Calculated properties

At the r²SCAN with HSE06 band edges level, substitutional vanadium on the strontium site in BaSr<sub>4</sub>Au<sub>2</sub>O<sub>8</sub> in I4/mmm, no. 139 shows a number of unpaired electrons in the +3 charge state of 0.00, a number of unpaired electrons in the +1 charge state of 0.00, a number of unpaired electrons in the 0 charge state of 1, a number of unpaired electrons in the -1 charge state of 0.00 and a number of unpaired electrons in the -3 charge state of 0.00. At the r²SCAN+rVV10 with HSE06 band edges level, substitutional iron on the tungsten site (FeW) in WS<sub>2</sub> in P-6m2, no. 187 (Wyckoff position 2h (1/3, 2/3, 0.32)) (remark: further charges may be stable) shows a number of unpaired electrons in the +1 charge state of 1 and a number of unpaired electrons in the -1 charge state of 3. According to r²SCAN with HSE06 band edges, Be on B's site in Li3BO3 in P21/c (remark: further charges may be stable) has a number of unpaired electrons in the 0 charge state of 1 and a number of unpaired electrons in the -1 charge state of 0.00. According to r²SCAN with HSE06 band edges, substitutional selenium on the arsenic site (SeAs) in Na<sub>3</sub>AsS<sub>3</sub> in P2<sub>1</sub>3, no. 198 (remark: further charges may be stable) has a number of unpaired electrons in the +1 charge state of 0.00, a number of unpaired electrons in the 0 charge state of 1 and a number of unpaired electrons in the -1 charge state of 0.00. According to r²SCAN+rVV10 with HSE06 band edges, substitutional oxygen on the bismuth site (OBi) in antiperovskite Sr<sub>3</sub>BiN has a number of unpaired electrons in the +1 charge state of 0.00 and a number of unpaired electrons in the 0 charge state of 1. According to r²SCAN with HSE06 band edges, the oxygen self-interstitial (O<sub>i</sub>) in α-Sr<sub>3</sub>(PO<sub>4</sub>)<sub>2</sub> in R-3m, no. 166 (remark: further charges may be stable) has a number of unpaired electrons in the +2 charge state of 0.00, a number of unpaired electrons in the +1 charge state of 1, a number of unpaired electrons in the 0 charge state of 0.00 and a number of unpaired electrons in the -2 charge state of 0.00. At the r²SCAN with HSE06 band edges level, substitutional fluorine on the oxygen site (FO) in NdOCl in P4/nmm, no. 129 shows a number of unpaired electrons in the +1 charge state of 0.00, a number of unpaired electrons in the 0 charge state of 1 and a number of unpaired electrons in the -1 charge state of 0.00. According to r²SCAN with HSE06 band edges, Si on As's site in NaHf2(AsO4)3 in R-3c (remark: further charges may be stable) has a number of unpaired electrons in the 0 charge state of 1 and a number of unpaired electrons in the -1 charge state of 0.00. According to r²SCAN with HSE06 band edges, a missing silver atom (VAg) in AgInW<sub>2</sub>O<sub>8</sub> in P2/c, no. 13 (remark: further charges may be stable) has a number of unpaired electrons in the 0 charge state of 1 and a number of unpaired electrons in the -1 charge state of 0.00. According to r²SCAN with HSE06 band edges, F on O's site in Cu2MgO4 in I41/a (remark: further charges may be stable) has a number of unpaired electrons in the +1 charge state of 0.00 and a number of unpaired electrons in the 0 charge state of 1. According to r²SCAN with HSE06 band edges, Ni on Y's site in xenotime YPO4 in I41/amd has a number of unpaired electrons in the +1 charge state of 2, a number of unpaired electrons in the -1 charge state of 2, a number of unpaired electrons in the -2 charge state of 1 and a number of unpaired electrons in the -3 charge state of 0.00. According to r²SCAN+rVV10 with HSE06 band edges, substitutional nitrogen on the oxygen site (NO) in C<sub>6</sub>H<sub>3</sub>Cl<sub>2</sub>OTl in P2<sub>1</sub>/c, no. 14 (remark: further charges may be stable) has a number of unpaired electrons in the 0 charge state of 1 and a number of unpaired electrons in the -1 charge state of 0.00. At the r²SCAN with HSE06 band edges level, substitutional germanium on the zirconium site (GeZr) in HfZrO<sub>4</sub> in Cmmm, no. 65 shows a number of unpaired electrons in the +1 charge state of 1, a number of unpaired electrons in the 0 charge state of 0.00 and a number of unpaired electrons in the -2 charge state of 0.00. At the r²SCAN with HSE06 band edges level, a missing nitrogen atom (Va<sub>N</sub>) in Zn<sub>2</sub>VN<sub>3</sub> in Cmc2<sub>1</sub>, no. 36 (8b position, fractional coordinates 0.15, 0.18, 0.39) shows a number of unpaired electrons in the +3 charge state of 0.00, a number of unpaired electrons in the +2 charge state of 1, a number of unpaired electrons in the +1 charge state of 0.00 and a number of unpaired electrons in the 0 charge state of 1. According to r²SCAN with HSE06 band edges, substitutional nitrogen on the oxygen site (NO) in inverse spinel Mg<sub>2</sub>SnO<sub>4</sub> in Imma, no. 74 (on the 8i (0.23, 0.25, 0.0) site) has a number of unpaired electrons in the +1 charge state of 2, a number of unpaired electrons in the 0 charge state of 1 and a number of unpaired electrons in the -1 charge state of 0.00. At the r²SCAN+rVV10 with HSE06 band edges level, substitutional fluorine on the sulfur site (FS) in RbNaS in P4/nmm, no. 129 shows a number of unpaired electrons in the +1 charge state of 0.00 and a number of unpaired electrons in the 0 charge state of 1. At the r²SCAN with HSE06 band edges level, a missing magnesium atom (VMg) in niningerite (MgS) shows a number of unpaired electrons in the +3 charge state of 1, a number of unpaired electrons in the +2 charge state of 0.00, a number of unpaired electrons in the -1 charge state of 1 and a number of unpaired electrons in the -2 charge state of 0.00. At the r²SCAN with HSE06 band edges level, substitutional beryllium on the boron site (BeB) in Cu<sub>2</sub>GaBS<sub>4</sub> in I-4, no. 82 shows a number of unpaired electrons in the 0 charge state of 1 and a number of unpaired electrons in the -1 charge state of 0.00. According to r²SCAN with HSE06 band edges, Mg on Cu's site in CuZn3InS5 in P1 (site 1a at 0.5 0.87 0.4) (remark: further charges may be stable) has a number of unpaired electrons in the +1 charge state of 0.00 and a number of unpaired electrons in the 0 charge state of 1. At the r²SCAN with HSE06 band edges level, a missing oxygen atom (VO) in cubic perovskite SrSiO<sub>3</sub> (remark: further charges may be stable) shows a number of unpaired electrons in the +2 charge state of 0.00, a number of unpaired electrons in the +1 charge state of 1 and a number of unpaired electrons in the 0 charge state of 0.00. According to r²SCAN+rVV10 with HSE06 band edges, an antimony-on-indium antisite defect (SbIn) in InGa<sub>2</sub>Sb<sub>3</sub> in Cc, no. 9 (remark: further charges may be stable) has a number of unpaired electrons in the +2 charge state of 0.00 and a number of unpaired electrons in the +1 charge state of 1. According to r²SCAN+rVV10 with HSE06 band edges, a selenium-on-bismuth antisite defect (SeBi) in YBiSe<sub>3</sub> in P2<sub>1</sub>/m, no. 11 has a number of unpaired electrons in the +1 charge state of 0.00, a number of unpaired electrons in the 0 charge state of 1, a number of unpaired electrons in the -1 charge state of 0.00 and a number of unpaired electrons in the -3 charge state of 0.00. At the r²SCAN with HSE06 band edges level, a missing zinc atom (VZn) in MgZnO<sub>2</sub> in Pmc2<sub>1</sub>, no. 26 (remark: further charges may be stable) shows a number of unpaired electrons in the -1 charge state of 1 and a number of unpaired electrons in the -2 charge state of 0.00. At the r²SCAN with HSE06 band edges level, substitutional fluorine on the oxygen site (FO) in BaLa<sub>2</sub>PtO<sub>5</sub> in P4/mbm, no. 127 (2b position, fractional coordinates 0, 0, 0.5) shows a number of unpaired electrons in the +1 charge state of 0.00, a number of unpaired electrons in the 0 charge state of 1 and a number of unpaired electrons in the -1 charge state of 0.00. According to r²SCAN with HSE06 band edges, a missing barium atom (VBa) in Ba<sub>3</sub>ZnNb<sub>2</sub>O<sub>9</sub> in P-3m1, no. 164 (Wyckoff position 2d (1/3, 2/3, 0.34)) (remark: further charges may be stable) has a number of unpaired electrons in the +4 charge state of 0.00, a number of unpaired electrons in the +3 charge state of 1 and a number of unpaired electrons in the -2 charge state of 0.00. At the r²SCAN with HSE06 band edges level, substitutional fluorine on the oxygen site (FO) in Cs<sub>2</sub>C<sub>2</sub>O<sub>4</sub> in P2<sub>1</sub>/c, no. 14 (crystallographic site 4e, x/a = 0.5, y/b = 0.15, z/c = 0.77) (remark: further charges may be stable) shows a number of unpaired electrons in the +1 charge state of 0.00, a number of unpaired electrons in the 0 charge state of 1 and a number of unpaired electrons in the -1 charge state of 0.00. At the r²SCAN with HSE06 band edges level, substitutional nitrogen on the oxygen site (NO) in Ba<sub>3</sub>SiO<sub>5</sub> in I4/mcm, no. 140 (at fractional coordinates (0.13, 0.63, 0.34), position 16l) shows a number of unpaired electrons in the 0 charge state of 1 and a number of unpaired electrons in the -1 charge state of 0.00. According to r²SCAN with HSE06 band edges, a missing magnesium atom (VMg) in CaMgSi<sub>2</sub>O<sub>6</sub> in C2/c, no. 15 has a number of unpaired electrons in the -1 charge state of 1 and a number of unpaired electrons in the -2 charge state of 0.00. According to r²SCAN+rVV10 with HSE06 band edges, Zr on Y's site in Ba2YAlSe5 in P-1 (remark: further charges may be stable) has a number of unpaired electrons in the +1 charge state of 0.00 and a number of unpaired electrons in the 0 charge state of 1. According to r²SCAN with HSE06 band edges, substitutional cerium on the barium site (CeBa) in BaSiN<sub>2</sub> in Cmce, no. 64 has a number of unpaired electrons in the +2 charge state of 0.00, a number of unpaired electrons in the +1 charge state of 1, a number of unpaired electrons in the 0 charge state of 2 and a number of unpaired electrons in the -1 charge state of 3. At the r²SCAN with HSE06 band edges level, substitutional silicon on the vanadium site (Si<sub>V</sub>) in α-Zn<sub>2</sub>V<sub>2</sub>O<sub>7</sub> shows a number of unpaired electrons in the +2 charge state of 1, a number of unpaired electrons in the +1 charge state of 0.00, a number of unpaired electrons in the 0 charge state of 1 and a number of unpaired electrons in the -1 charge state of 0.00. According to r²SCAN with HSE06 band edges, substitutional aluminum on the silicon site (AlSi) in MgBeSi<sub>2</sub>P<sub>4</sub> in I-4, no. 82 (Wyckoff 2d, x = 0, y = 0.5, z = 0.75) has a number of unpaired electrons in the 0 charge state of 1 and a number of unpaired electrons in the -1 charge state of 0.00.